Q: What does GW (G₀W₀@PBE) give for ScAlN2 (C2/m)?
A: The calculated smallest direct gap is 2.988 eV.

Q: What does PBE0@PBE give for reidite (ZrSiO₄) (I4₁/a) (+2% biaxial strain in the (100) plane)?
A: The calculated smallest direct gap is 7.145 eV.